Calculated properties

Nb2V2Pt (P2/m); AM05; D(E) averaged from about 0.4 eV below to about 0.4 eV above EF: 1.169 states/eV per atom
SrCa2Cr3Ni3P6 (F222); LAK; D(E) averaged from about 0.4 eV below to about 0.4 eV above EF: 0.590 states/eV per atom
MgCu2ZnO4 (Pmm2), Pmm2 site ordering, fraction of unlike pairs = 67%; r2SCAN-L; D(E) averaged from about 0.4 eV below to about 0.4 eV above EF: 0.414 states/eV per atom
VNi3Se4 (P-42m); HSE06; D(E) averaged from about 0.4 eV below to about 0.4 eV above EF: 0.628 states/eV per atom
Ga2Sn4BiAs (Aem2); SG4; D(E) averaged from about 0.4 eV below to about 0.4 eV above EF: 0.176 states/eV per atom
MoMnAs (P4/nmm), +3% [100] uniaxial strain; r²SCAN; D(E) averaged from about 0.4 eV below to about 0.4 eV above EF: 0.557 states/eV per atom; largest on-site spin moment: 3.577 μB
Hf6Co4Cu5Au (Amm2); MS0; D(E) averaged from about 0.4 eV below to about 0.4 eV above EF: 0.701 states/eV per atom
Ba4Sr6PdAu (Pmmm); PBEsol; D(E) averaged from about 0.4 eV below to about 0.4 eV above EF: 1.098 states/eV per atom
Sn2In2Te5 (P-3m1), P-3m1 order with 0% unlike pairs; r2SCAN+rVV10; D(E) averaged from about 0.4 eV below to about 0.4 eV above EF: 0.354 states/eV per atom; energy relative to the P-3m1 ordering with 29% unlike pairs: -3.937 meV per atom
Ni3Cu6Sn2Bi (P3m1); WC; D(E) averaged from about 0.4 eV below to about 0.4 eV above EF: 0.415 states/eV per atom
NbV2S2Se4 (P3m1), spins ferromagnetic; rev-vdW-DF2; D(E) averaged from about 0.4 eV below to about 0.4 eV above EF: 0.547 states/eV per atom; spin polarization around the Fermi energy: -5.18 %; largest on-site spin moment: 0.882 μB
ZrCo5NiGe6 (Cmm2); PBEsol; D(E) averaged from about 0.4 eV below to about 0.4 eV above EF: 0.723 states/eV per atom; spin polarization around the Fermi energy: 1.36 %; largest on-site spin moment: 0.127 μB